* a-In–Ga–Zn–O with cation ratio In:Ga:Zn = 1:3:6, O atom (bonded to 1 Ga and 3 Zn; to 2 Ga and 2 Zn without the defect; 3.35 Å from the defect) at interstitial H (charge +1; as a hydroxyl; nearest metals Zn at 2.4 Å, Ga at 2.4 Å, Ga at 2.5 Å, Ga at 2.5 Å and Zn at 2.6 Å): HSE06 on r²SCAN geometries (remark: such values missed their lab check; a learned potential made the glass; includes a lasting rearrangement of the glass; the sign means little, as η is near 1) electric quadrupole coupling constant C_Q of the O-17 nucleus -2.12 MHz
* amorphous InGaZnO4 of low density (4.75 g/cm³), O atom (bonded to 1 In, 1 Ga and 1 Zn; 3.31 Å from the defect) at an O vacancy (charge +2; the missing O was bonded to 2 In and 1 Ga; nearest metals In at 2.1 Å, In at 2.3 Å, Ga at 2.7 Å, Ga at 3.3 Å and Ga at 3.9 Å): LAK on r²SCAN geometries (remark: such values missed their lab check; a learned potential made the glass) electric quadrupole coupling constant C_Q of the O-17 nucleus 4.37 MHz
* amorphous In₂O₃, O atom (bonded to 3 In; 3.08 Å from the defect) (the higher in coupling of 2 such) at an O vacancy holding one H (charge -1; as H on metal; the missing O was bonded to 3 In; nearest metals In at 2.1 Å, In at 2.4 Å, In at 2.5 Å, In at 3.2 Å and In at 3.6 Å): r2SCAN (remark: such values missed their lab check; a learned potential made the glass; it may ionize in a larger cell; metals trap two of the electrons, and in HSE06 such forms are almost never as stable as charge +1; includes a lasting rearrangement of the glass) electric quadrupole coupling constant C_Q of the O-17 nucleus 3.91 MHz, asymmetry parameter η of the electric field gradient tensor 0.36
* amorphous In-Ga-Zn oxide (In:Ga:Zn = 2:1:1), O atom (bonded to 3 In; 3.53 Å from the defect) at an O vacancy holding two H (charge 0; as two H on metals; the missing O was bonded to 3 In and 1 Zn; nearest metals In at 2.0 Å, In at 2.2 Å, In at 2.3 Å, Zn at 3.1 Å and Ga at 3.6 Å): HSE06 on r²SCAN geometries (remark: such values missed their lab check; a learned potential made the glass) electric quadrupole coupling constant C_Q of the O-17 nucleus 3.55 MHz
* a-In–Ga–Zn–O with cation ratio In:Ga:Zn = 1:1:4, O atom (bonded to 2 In and 2 Zn; 3.02 Å from the defect) at interstitial H (charge -1; as a hydroxyl; nearest metals Zn at 2.4 Å, Zn at 2.4 Å, Ga at 3.1 Å, In at 3.4 Å and Ga at 3.4 Å): HSE06 on r²SCAN geometries (remark: such values missed their lab check; a learned potential made the glass; metals trap two of the electrons, and in HSE06 such forms are almost never as stable as charge +1) electric quadrupole coupling constant C_Q of the O-17 nucleus -3.28 MHz
* amorphous In-Ga-Zn oxide (In:Ga:Zn = 3:1:2), O atom (bonded to 3 In and 1 Zn at 1.97 to 2.28 Å), defect-free, quenched sample 2: r2SCAN (remark: such values missed their lab check; a learned potential made the glass; the sign means little, as η is near 1) electric quadrupole coupling constant C_Q of the O-17 nucleus -1.23 MHz, asymmetry parameter η of the electric field gradient tensor 0.95
* amorphous Ga-Zn oxide (Ga:Zn = 1:1), O atom (bonded to 3 Ga; 2.38 Å from the defect) (the lower in coupling of 2 such) at interstitial H (charge -1; as a hydroxyl; nearest metals Ga at 2.4 Å, Zn at 2.4 Å, Ga at 2.7 Å, Ga at 2.8 Å and Ga at 2.8 Å): r2SCAN (remark: such values missed their lab check; a learned potential made the glass; metals trap two of the electrons, and in HSE06 such forms are almost never as stable as charge +1; includes a lasting rearrangement of the glass) electric quadrupole coupling constant C_Q of the O-17 nucleus 4.74 MHz, asymmetry parameter η of the electric field gradient tensor 0.47
* a-In–Ga–Zn–O with cation ratio In:Ga:Zn = 4:2:3, O atom (bonded to 1 In and 2 Ga at 1.84 to 2.20 Å), non-defective cell, melt-quench realization 3: LAK on r²SCAN geometries (remark: such values missed their lab check; a learned potential made the glass) electric quadrupole coupling constant C_Q of the O-17 nucleus 4.67 MHz
* a-In–Ga–Zn–O with cation ratio In:Ga:Zn = 2:1:2, O atom (bonded to 1 Ga and 2 Zn; 2.80 Å from the defect) at an O vacancy (charge +2; the missing O was bonded to 2 In, 1 Ga and 1 Zn; nearest metals Ga at 2.1 Å, Zn at 2.4 Å, In at 2.4 Å, In at 2.6 Å and Ga at 3.2 Å): HSE06 on r²SCAN geometries (remark: such values missed their lab check; a learned potential made the glass) electric quadrupole coupling constant C_Q of the O-17 nucleus 5.34 MHz
* a-In–Ga–Zn–O with cation ratio In:Ga:Zn = 3:1:1, O atom (bonded to 1 In, 1 Ga and 1 Zn at 1.83 to 2.25 Å), non-defective cell, melt-quench realization 3: r2SCAN (remark: such values missed their lab check; a learned potential made the glass) electric quadrupole coupling constant C_Q of the O-17 nucleus 3.58 MHz, asymmetry parameter η of the electric field gradient tensor 0.38
* amorphous In-Ga-Zn oxide (In:Ga:Zn = 1:2:1), O atom (bonded to 2 In and 1 Ga; 3.22 Å from the defect) at an O vacancy (charge 0; the missing O was bonded to 1 In, 2 Ga and 1 Zn; nearest metals Ga at 1.6 Å, In at 1.7 Å, Ga at 2.5 Å, Zn at 2.6 Å and In at 3.8 Å): HSE06 on r²SCAN geometries (remark: such values missed their lab check; a learned potential made the glass) electric quadrupole coupling constant C_Q of the O-17 nucleus 4.54 MHz
* amorphous In-Ga-Zn oxide (In:Ga:Zn = 5:1:3), O atom (bonded to 3 In and 1 Zn; 2.96 Å from the defect) at interstitial H (charge -1; as a hydroxyl; nearest metals Zn at 2.4 Å, In at 2.5 Å, In at 2.6 Å, In at 2.9 Å and In at 3.1 Å): LAK on r²SCAN geometries (remark: such values missed their lab check; a learned potential made the glass; it may ionize in a larger cell; metals trap two of the electrons, and in HSE06 such forms are almost never as stable as charge +1; includes a lasting rearrangement of the glass) electric quadrupole coupling constant C_Q of the O-17 nucleus -1.48 MHz
* a-In–Ga–Zn–O with cation ratio In:Ga:Zn = 2:2:1, O atom (of a hydroxyl; neighbours Zn at 2.05 Å (which has 4 O), In at 2.21 Å (5 O), Zn at 2.21 Å (5 O); H at 0.986 Å; 0.99 Å from the defect) at interstitial H (charge -1; as a hydroxyl; nearest metals Zn at 2.5 Å, In at 2.7 Å, In at 2.8 Å, Ga at 2.9 Å and Zn at 2.9 Å): LAK on r²SCAN geometries (remark: such values missed their lab check; a learned potential made the glass; it may ionize in a larger cell; metals trap two of the electrons, and in HSE06 such forms are almost never as stable as charge +1; includes a lasting rearrangement of the glass) electric quadrupole coupling constant C_Q of the O-17 nucleus -5.67 MHz, asymmetry parameter η of the electric field gradient tensor 0.62
* amorphous Ga2O3, O atom (bonded to 3 Ga; 3.11 Å from the defect) at interstitial H (charge +1; as a hydroxyl; nearest metals Ga at 2.4 Å, Ga at 2.5 Å, Ga at 2.6 Å, Ga at 2.6 Å and Ga at 2.7 Å): LAK on r²SCAN geometries (remark: such values missed their lab check; a learned potential made the glass) electric quadrupole coupling constant C_Q of the O-17 nucleus 6.62 MHz
* amorphous Ga-Zn mixed oxide with a molar Ga-to-Zn ratio of 5:1, O atom (bonded to 2 Ga and 1 Zn; 3.02 Å from the defect) at interstitial H (charge +1; as a hydroxyl; nearest metals Ga at 2.5 Å, Ga at 2.5 Å, Zn at 2.5 Å, Zn at 2.5 Å and Ga at 2.6 Å): LAK on r²SCAN geometries (remark: such values missed their lab check; a learned potential made the glass; includes a lasting rearrangement of the glass) electric quadrupole coupling constant C_Q of the O-17 nucleus 4.88 MHz
* a-In–Ga–Zn–O with cation ratio In:Ga:Zn = 10:1:1, O atom (of a hydroxyl; neighbours Zn at 1.97 Å (which has 4 O), In at 2.28 Å (6 O), In at 2.45 Å (6 O); H at 0.992 Å; 0.99 Å from the defect) at interstitial H (charge -1; as a hydroxyl; nearest metals In at 2.6 Å, Zn at 2.6 Å, In at 2.7 Å, In at 2.8 Å and Zn at 2.9 Å): HSE06 on r²SCAN geometries (remark: such values missed their lab check; a learned potential made the glass; it may ionize in a larger cell; metals trap two of the electrons, and in HSE06 such forms are almost never as stable as charge +1) electric quadrupole coupling constant C_Q of the O-17 nucleus -4.71 MHz, asymmetry parameter η of the electric field gradient tensor 0.43
* amorphous In-Zn mixed oxide with a molar In-to-Zn ratio of 2:1, O atom (bonded to 3 In; 2.70 Å from the defect) at an O vacancy (charge 0; the missing O was bonded to 3 In and 1 Zn; nearest metals In at 1.7 Å, Zn at 1.8 Å, In at 2.2 Å, In at 3.0 Å and In at 3.3 Å): r2SCAN (remark: such values missed their lab check; a learned potential made the glass; it may ionize in a larger cell) electric quadrupole coupling constant C_Q of the O-17 nucleus -3.38 MHz, asymmetry parameter η of the electric field gradient tensor 0.47
* amorphous In-Zn oxide (In:Zn = 1:2), O atom (bonded to 2 In and 2 Zn; 2.97 Å from the defect) at interstitial H (charge +1; as a hydroxyl; nearest metals Zn at 2.5 Å, Zn at 2.5 Å, In at 2.7 Å, In at 2.9 Å and Zn at 3.1 Å): HSE06 on r²SCAN geometries (remark: such values missed their lab check; a learned potential made the glass; includes a lasting rearrangement of the glass) electric quadrupole coupling constant C_Q of the O-17 nucleus -2.22 MHz
* amorphous In-Ga-Zn oxide (In:Ga:Zn = 2:3:1), O atom (of a hydroxyl; neighbours Zn at 2.02 Å (which has 5 O), In at 2.29 Å (5 O), In at 2.34 Å (4 O); H at 0.985 Å; 0.99 Å from the defect) at interstitial H (charge -1; as a hydroxyl; nearest metals Zn at 2.4 Å, In at 2.5 Å, In at 2.5 Å, In at 2.6 Å and In at 2.9 Å): HSE06 on r²SCAN geometries (remark: such values missed their lab check; a learned potential made the glass; metals trap two of the electrons, and in HSE06 such forms are almost never as stable as charge +1; includes a lasting rearrangement of the glass) electric quadrupole coupling constant C_Q of the O-17 nucleus -4.90 MHz, asymmetry parameter η of the electric field gradient tensor 0.54
* amorphous In-Ga mixed oxide with a molar In-to-Ga ratio of 1:5, O atom (bonded to 3 In and 1 Ga at 1.84 to 2.55 Å), non-defective cell, melt-quench realization 2: HSE06 on r²SCAN geometries (remark: such values missed their lab check; a learned potential made the glass) electric quadrupole coupling constant C_Q of the O-17 nucleus 2.66 MHz
* a-In–Ga–Zn–O with cation ratio In:Ga:Zn = 1:4:1, O atom (bonded to 1 In, 1 Ga and 1 Zn at 1.80 to 2.20 Å), non-defective cell, melt-quench realization 2: r2SCAN (remark: such values missed their lab check; a learned potential made the glass) electric quadrupole coupling constant C_Q of the O-17 nucleus 5.31 MHz, asymmetry parameter η of the electric field gradient tensor 0.58
* amorphous Ga-Zn mixed oxide with a molar Ga-to-Zn ratio of 2:1, O atom (bonded to 2 Ga and 1 Zn; 2.89 Å from the defect) at an O vacancy (charge 0; the missing O was bonded to 2 Ga and 1 Zn; nearest metals Ga at 1.5 Å, Ga at 1.7 Å, Zn at 2.2 Å, Ga at 3.2 Å and Ga at 3.3 Å): LAK on r²SCAN geometries (remark: such values missed their lab check; a learned potential made the glass) electric quadrupole coupling constant C_Q of the O-17 nucleus 5.06 MHz
* amorphous In-Zn mixed oxide with a molar In-to-Zn ratio of 5:1, O atom (bonded to 3 In and 1 Zn; 3.63 Å from the defect) at an O vacancy holding two H (charge +2; as one H on metal and a hydroxyl; the missing O was bonded to 4 In and 1 Zn; nearest metals Zn at 2.0 Å, In at 2.3 Å, In at 2.6 Å, In at 2.7 Å and In at 2.8 Å): r2SCAN (remark: such values missed their lab check; a learned potential made the glass) electric quadrupole coupling constant C_Q of the O-17 nucleus -2.70 MHz, asymmetry parameter η of the electric field gradient tensor 0.12
* amorphous In-Zn mixed oxide with a molar In-to-Zn ratio of 1:3, O atom (bonded to 4 Zn at 1.89 to 1.96 Å), non-defective cell, melt-quench realization 4: r²SCAN with semicore states (remark: such values missed their lab check; a learned potential made the glass) electric quadrupole coupling constant C_Q of the O-17 nucleus -0.75 MHz
* amorphous In-Ga-Zn oxide (In:Ga:Zn = 2:1:3), O atom (bonded to 3 In and 1 Zn at 2.07 to 2.37 Å), defect-free, quenched sample 2: LAK on r²SCAN geometries (remark: such values missed their lab check; a learned potential made the glass) electric quadrupole coupling constant C_Q of the O-17 nucleus 2.61 MHz